First-principles data

According to rVV10, Sn$_{2}$W$_{2}$Te$_{5}$S$_{3}$ (P1) has a calculated density of 6.639 g/cm3, an average nearest-neighbor distance of 2.634 angstrom, a length of lattice vector a of 6.861 angstrom, a length of lattice vector b of 7.054 angstrom, a unit-cell parameter c of 7.938 angstrom and an average distance from Te to the nearest atom of 2.813 angstrom.
According to r2SCAN, VMgN$_{2}$ (R-3m) has a density of states N(E) averaged over approximately E$_{F}$ ± 0.2 eV of 0.217 states/eV per atom, a Fermi-surface average of v$_{F}$ of 2.112 10⁵ m/s, a spin polarisation of the electronic states near the Fermi level of 70.94 % and a largest atomic spin magnetic moment of 0.894 Bohr magnetons.
According to PBEsol, the (100) face of CrInScF$_{6}$ (C2) (slab thickness = 5.8 Å) has an E$_{surf}$ of 0.16 J/m2.
According to HISS, a (11-20) film of RhCo3Pt (about 8 Å thick) has a magnetic moment of 1.55 μ_B/atom.
At the HSE06 level, Mo substituting for W (6-fold site) in a sheet of WSTe (1 in 12) shows a computed widest gap in the density of states around E$_{F}$ of 1.702 eV and a computed occupied-unoccupied gap of 1.702 eV.
According to PBEsol, Y8FeGa2 (C2/m) has a lowest zone-center optical phonon frequency (negative if imaginary) of 39.41 cm⁻¹.
At the AM05 level, Ta$_{2}$CaO$_{6}$ (C2/m) shows a computed widest gap in the density of states around E$_{F}$ of 4.214 eV and a computed occupied-unoccupied gap of 4.214 eV. As measured, Ta2CaO6 (phase not stated) has a band gap of 4.0 eV.
According to r2SCAN0, Sr4Zn2As2BiSb (Cm) has a computed bandgap energy of 1.52 eV.
At the r2SCAN level, the (110) surface of MnCu2Al Heusler alloy (Fm-3m) (8.3 Å film) shows a density of states N(E) averaged over approximately E$_{F}$ ± 0.2 eV of 0.372 states/eV per atom and a largest atomic spin magnetic moment of 4.252 Bohr magnetons.
According to PBEsol, the (100) face of InScSr (P4/nmm) (slab thickness = 4.9 Å) has a computed bandgap energy of 0.00 eV.
At the PET-MAD-S 1.6 (machine-learned potential) level, the (110) face of AgPd$_{2}$Sb (Fm-3m) (slab thickness = 11.4 Å) shows an E$_{surf}$ of 0.85 J/m2.
At the PBEsol level, the (001) face of SnGaMn (I4/mmm) (slab thickness = 12.2 Å) shows an average nearest-neighbor distance of 2.639 angstrom, a vertical distance between the film's topmost and bottommost nuclei of 10.49 angstrom and a minimum atomic pair distance r$_{min}$ of 2.523 angstrom.
At the HSEsol level, a thin (100)-oriented layer of Al$_{4}$Cu$_{2}$Co (film thickness ~12 Å, plane indexed on the ordered lattice, In replacing the outermost Al atoms) shows a computed bandgap energy of 0.00 eV.
At the LDA level, the (110) surface of CrTi2Te4 (C2/m) (10.8 Å film) shows a magnetic moment of 0.51 μ_B/atom.
At the PBEsol level, Sb incorporated on the Zr sublattice in AlB2-type ZrB$_{2}$ (with 4.17% antimony) shows a density of states N(E) averaged over approximately E$_{F}$ ± 0.4 eV of 0.122 states/eV per atom.
According to PET-MAD-S 1.6 (machine-learned potential), SnBe$_{2}$SiSb$_{3}$As (P1) has a G$_{VRH}$ of 38.06 GPa, a Hill Young's modulus E$_{H}$ of 94.02 GPa, a maximum zone-centre phonon frequency ω$_{max}$ of the modelled cell of 528.6 cm⁻¹, a ΔE$_{mix}$ vs. I-4 Be$_{2}$SnSiAs$_{4}$ and I-4 Be$_{2}$SnSiSb$_{4}$ of 16.86 meV atom⁻¹, a Poisson's ratio (Hill) of 0.235 and a polycrystalline longitudinal elastic wave velocity v$_{l}$ of 4.651 km/s.
At the HSE06 level, the (110) face of CsHO (Pnma) (slab thickness = 9.2 Å) shows a computed bandgap energy of 4.10 eV.
According to PBEsol, the (10-10) face of Sn$_{6}$CuAu$_{2}$Ni$_{3}$ (P-31m) (slab thickness = 6.1 Å) has a density of states N(E) averaged over approximately E$_{F}$ ± 0.2 eV of 0.540 states/eV per atom.
According to G0W0+BSE, the (010) face of ordered Cd$_{0.5}$Zn$_{0.5}$S (Pmc2$_{1}$) (slab thickness = 6.9 Å) has an E$_{b}$ (lowest direct exciton) of 0.751 eV and a lowest bright exciton energy of 2.870 eV.
According to PBEsol, Cu$_{2}$BaSi (Pmmn) has a density of states N(E) averaged over approximately E$_{F}$ ± 0.2 eV of 0.407 states/eV per atom, a G$_{VRH}$ of 26.46 GPa, a Hill Young's modulus E$_{H}$ of 69.51 GPa, a Poisson's ratio (Hill) of 0.313, a polycrystalline longitudinal elastic wave velocity v$_{l}$ of 4.048 km/s and a transverse sound velocity v$_{t}$ of the polycrystalline aggregate of 2.110 km/s.
According to r2SCAN+SOC, a neutral Mo-site vacancy (next to 10 Mo and 4 Ta) in Mo$_{5}$Ta$_{2}$ (R-3m) (Ta-rich case, periodic cell with 28 atoms) has a defect formation enthalpy ΔH$_{f}$ of 3.60 eV.
According to r2SCAN+D3(BJ), a neutral N interstitial in YWN3 (Pmc21) (30-atom cell, from the pure elements) (remark: doubtful: it includes the strain energy of another functional's geometry) has a defect formation enthalpy ΔH$_{f}$ of 2.77 eV.
According to LDA, 15R-SiC has a computed widest gap in the density of states around E$_{F}$ of 1.905 eV and a computed occupied-unoccupied gap of 1.905 eV. Experimentally, it has a band gap of 3.0 eV (15R, indirect).
At the HSEsol level, a neutral Ti vacancy (site 4 of 5) in Ti12NiAl3 (P4/mmm) (32-atom cell) shows a density of states N(E) averaged over approximately E$_{F}$ ± 0.4 eV of 0.865 states/eV per atom.
According to r2SCAN+SOC, WHf$_{5}$ (Cmmm) has an average volume per atom of 21.1 Å^3/atom.
At the r2SCAN level, a neutral Cd vacancy (site 2 of 3) in Cd3HgTe4 (P3m1) (32-atom cell, from the pure elements) shows a defect formation enthalpy ΔH$_{f}$ of 2.72 eV.
At the HSE06 level, the (101) face of Al$_{5}$Ni$_{2}$RuTi$_{2}$ (P4/mmm) (slab thickness = 11.4 Å) shows a density of states N(E) averaged over approximately E$_{F}$ ± 0.2 eV of 0.403 states/eV per atom.
According to LDA, a neutral Rh-on-Au antisite (next to 5 Au and 5 Hf) in Hf2RhAu3 (P4mm) (24-atom cell) has a density of states N(E) averaged over approximately E$_{F}$ ± 0.4 eV of 0.383 states/eV per atom.
At the optB88-vdW level, the (110) face of Ag$_{2}$PdY$_{3}$ (P4/mmm) (slab thickness = 10.0 Å) shows a work function Φ of 3.51 eV.
According to optB88-vdW, Zr2Pd2Ag2InAl (P-4m2) has a density of states N(E) averaged over approximately E$_{F}$ ± 0.4 eV of 0.436 states/eV per atom.
At the BLYP level, a neutral Zn-site vacancy (site 4 of 6) in Zn$_{3}$SSe$_{2}$ (P3m1) (relative to the pure elements, supercell of 36 atoms) (remark: doubtful: it includes the strain energy of another functional's geometry) shows a defect formation enthalpy ΔH$_{f}$ of 3.77 eV.
According to PET-OMAD-S (machine-learned potential), Rh$_{4}$As$_{4}$TeSe$_{3}$ (R3) has a transverse sound velocity v$_{t}$ of the polycrystalline aggregate of 2.957 km/s and a Debye temperature from elastic wave velocities of 374.6 K.